First-principles data

formula  system  method  remark  nuclear quadrupole coupling constant C_Q of ¹⁷O [MHz]
InGaZnO4 in the amorphous phase  O atom (bonded to 2 In, 1 Ga and 1 Zn; 3.10 Å from the defect) at an O vacancy holding one H (charge +1; as H on metal; the missing O was bonded to 2 In and 1 Ga; nearest metals Ga at 1.9 Å, In at 2.1 Å, In at 2.7 Å, In at 3.5 Å and In at 3.6 Å)  LAK on r2SCAN geometries  such values missed their lab check; a learned potential made the glass  2.00